1. SrAgScSe<sub>3</sub> [#12]: r²SCAN Ag 4d orbital occupancy per atom 9.8, silver 4d band centre (filled states only, valence band top at zero) -3.92 eV, Sc 3d orbital occupancy per atom 1.6, Se 4p orbital occupancy per atom 5.0, selenium 4p band centre (filled states only, valence band top at zero) -2.91 eV
2. NbSb<sub>3</sub>(PO<sub>4</sub>)<sub>6</sub> [#146]: r²SCAN P 3p orbital occupancy per atom 1.0, phosphorus 3p band centre (filled states only, valence band top at zero) -6.67 eV, O 2p orbital occupancy per atom 4.9, oxygen 2p band centre (filled states only, valence band top at zero) -4.39 eV
3. C<sub>5</sub>H<sub>8</sub>N<sub>4</sub>O<sub>3</sub> [#4]: r2SCAN+rVV10 N 2p orbital occupancy per atom 3.2, nitrogen 2p band centre (filled states only, valence band top at zero) -6.49 eV
4. C10H6N2O4S [P-1]: r2SCAN+rVV10 N 2p orbital occupancy per atom 2.7, nitrogen 2p band centre (filled states only, valence band top at zero) -6.98 eV, S 3p orbital occupancy per atom 3.9, sulfur 3p band centre (filled states only, valence band top at zero) -3.50 eV
5. Ba<sub>5</sub>SiO<sub>4</sub>Br<sub>6</sub> (barium bromosilicate) [#15]: r2SCAN+rVV10 Br 4p orbital occupancy per atom 5.8, bromine 4p band centre (filled states only, valence band top at zero) -1.35 eV
6. AlTe (aluminum monotelluride) [#194]: r2SCAN+rVV10 Al 3p orbital occupancy per atom 1.9, Te 5s orbital occupancy per atom 1.7, tellurium 5s band centre (filled states only, valence band top at zero) -11.54 eV, Te 5p orbital occupancy per atom 4.3, tellurium 5p band centre (filled states only, valence band top at zero) -3.05 eV
7. BaPd<sub>6</sub>Ga<sub>4</sub> [#187]: r²SCAN Ga 4p orbital occupancy per atom 2.1, occupied Ga 4p band center relative to the Fermi level -3.51 eV
8. HgZn<sub>2</sub>O<sub>3</sub> [#43]: r²SCAN Hg 5d orbital occupancy per atom 9.9, occupied Hg 5d band center relative to the Fermi level -5.48 eV, Zn 3d orbital occupancy per atom 9.9, occupied Zn 3d band center relative to the Fermi level -4.68 eV, O 2p orbital occupancy per atom 5.3, occupied O 2p band center relative to the Fermi level -2.99 eV
9. Tl<sub>2</sub>GeBrCl<sub>3</sub> [#107]: r2SCAN+rVV10 Tl 6s orbital occupancy per atom 2.0, thallium 6s band centre (filled states only, valence band top at zero) -5.14 eV, Tl 6p orbital occupancy per atom 0.7, Ge 4s orbital occupancy per atom 1.9, germanium 4s band centre (filled states only, valence band top at zero) -6.84 eV, Ge 4p orbital occupancy per atom 1.6
10. C<sub>14</sub>H<sub>24</sub>Br<sub>3</sub>CoN<sub>4</sub> [#2]: r2SCAN+rVV10 C 2p orbital occupancy per atom 2.8, carbon 2p band centre (filled states only, valence band top at zero) -5.54 eV, Br 4p orbital occupancy per atom 5.5, bromine 4p band centre (filled states only, valence band top at zero) -1.12 eV
11. SrGd<sub>2</sub>O<sub>4</sub> [#62]: r²SCAN Gd 5d orbital occupancy per atom 1.2, gadolinium 5d band centre (filled states only, valence band top at zero) -2.07 eV, Gd 4f orbital occupancy per atom 7.1, gadolinium 4f band centre (filled states only, valence band top at zero) -1.98 eV, O 2p orbital occupancy per atom 5.0, oxygen 2p band centre (filled states only, valence band top at zero) -1.50 eV
12. V<sub>2</sub>FeRuSb<sub>2</sub> [#6]: r²SCAN Sb 5s orbital occupancy per atom 1.5, occupied Sb 5s band center relative to the Fermi level -10.46 eV, Sb 5p orbital occupancy per atom 3.6, occupied Sb 5p band center relative to the Fermi level -4.00 eV
13. SrMoF<sub>5</sub> [#15]: r2SCAN+U Mo 4d orbital occupancy per atom 3.8, molybdenum 4d band centre (filled states only, valence band top at zero) -2.56 eV, F 2p orbital occupancy per atom 5.7, fluorine 2p band centre (filled states only, valence band top at zero) -4.34 eV
14. Ba<sub>3</sub>NpPu<sub>2</sub>O<sub>9</sub> [#164]: r2SCAN+U Ba 5p orbital occupancy per atom 5.9, barium 5p band centre (filled states only, valence band top at zero) -13.25 eV, Np 6d orbital occupancy per atom 1.5, neptunium 6d band centre (filled states only, valence band top at zero) -4.19 eV, Np 5f orbital occupancy per atom 3.8, neptunium 5f band centre (filled states only, valence band top at zero) -0.89 eV
15. Ba<sub>2</sub>MgTeO<sub>6</sub> [#225]: r²SCAN Ba 5p orbital occupancy per atom 5.9, barium 5p band centre (filled states only, valence band top at zero) -10.12 eV, Te 5s orbital occupancy per atom 0.7, tellurium 5s band centre (filled states only, valence band top at zero) -9.10 eV, Te 5p orbital occupancy per atom 1.2, tellurium 5p band centre (filled states only, valence band top at zero) -5.07 eV
16. Zn<sub>2</sub>Al [#164]: r²SCAN Zn 3d orbital occupancy per atom 10, occupied Zn 3d band center relative to the Fermi level -7.95 eV, Al 3p orbital occupancy per atom 2.7, occupied Al 3p band center relative to the Fermi level -4.65 eV
17. FrNaPo [P4/nmm]: r2SCAN+rVV10 Po 6p orbital occupancy per atom 5.3, polonium 6p band centre (filled states only, valence band top at zero) -0.69 eV
18. AgNbWO<sub>6</sub> [#163]: r²SCAN Ag 4d orbital occupancy per atom 9.8, silver 4d band centre (filled states only, valence band top at zero) -1.37 eV, Nb 4d orbital occupancy per atom 2.5, niobium 4d band centre (filled states only, valence band top at zero) -5.21 eV, W 5d orbital occupancy per atom 3.0, tungsten 5d band centre (filled states only, valence band top at zero) -5.75 eV
19. Y<sub>2</sub>V<sub>2</sub>Ge<sub>2</sub>C [#139]: r²SCAN Y 4d orbital occupancy per atom 2.1, occupied Y 4d band center relative to the Fermi level -2.60 eV, V 3d orbital occupancy per atom 3.8, occupied V 3d band center relative to the Fermi level -2.25 eV, Ge 4s orbital occupancy per atom 1.4, occupied Ge 4s band center relative to the Fermi level -8.93 eV
20. Sc<sub>2</sub>PdGa [#123]: r²SCAN Sc 3d orbital occupancy per atom 1.8, occupied Sc 3d band center relative to the Fermi level -2.13 eV, Pd 4d orbital occupancy per atom 9.3, occupied Pd 4d band center relative to the Fermi level -3.58 eV, Ga 4s orbital occupancy per atom 1.3, occupied Ga 4s band center relative to the Fermi level -6.59 eV
21. Ca<sub>2</sub>LaS<sub>3</sub> [#71]: r²SCAN La 5d orbital occupancy per atom 2.2, La 4f orbital occupancy per atom 0.2, occupied La 4f band center relative to the Fermi level -3.61 eV, S 3p orbital occupancy per atom 5.1, occupied S 3p band center relative to the Fermi level -4.57 eV
22. Pd<sub>5</sub>Cu<sub>2</sub>Ag<sub>5</sub> [#12]: r²SCAN Pd 4d orbital occupancy per atom 9.5, occupied Pd 4d band center relative to the Fermi level -2.17 eV, Cu 3d orbital occupancy per atom 9.8, occupied Cu 3d band center relative to the Fermi level -2.06 eV, Ag 4d orbital occupancy per atom 9.8, occupied Ag 4d band center relative to the Fermi level -4.49 eV
23. Ra2SbI [R-3m]: r2SCAN+rVV10 Sb 5s orbital occupancy per atom 1.8, antimony 5s band centre (filled states only, valence band top at zero) -7.16 eV, Sb 5p orbital occupancy per atom 5.0, antimony 5p band centre (filled states only, valence band top at zero) -0.38 eV, I 5p orbital occupancy per atom 5.8, iodine 5p band centre (filled states only, valence band top at zero) -3.66 eV
24. Na<sub>3</sub>LiP<sub>2</sub>O<sub>7</sub> [#20]: r²SCAN P 3p orbital occupancy per atom 1.1, phosphorus 3p band centre (filled states only, valence band top at zero) -4.72 eV, O 2p orbital occupancy per atom 5.1, oxygen 2p band centre (filled states only, valence band top at zero) -2.37 eV